hybrid DFT (HSE06) run on monoclinic Y5Ge2O12 (C2/m), substitutional zirconium impurity at the yttrium site (site 2 of 3), 1 in every 10 substituted (remark: doubtful: the average over energy may be far from the value at the Fermi level itself, and can even change the other way) finished: density of states within about 0.4 eV of the Fermi level = 0.495 states/eV per atom
DFT (r2SCAN) run on AgAl (P63/m) finished: lattice constant a = 7.249 Å, lattice constant c = 4.717 Å, density = 6.258 g/cm³
hybrid DFT (HSE06) run on Ta3MoGa2C2 (P3m1), (11-20) surface, 4.6 Å film finished: density of states within about 0.2 eV of the Fermi level = 0.310 states/eV per atom
DFT (r2SCAN) run on Ag5F3Br2 (C2/m) (remark: doubtful) finished: hole mass (harmonic mean over directions) = 1.046 m_e